DFT results

NiCuIn4 (P4/mmm), (101) surface, 7.1 Å film | PBEsol | E_surf: 0.92 J/m²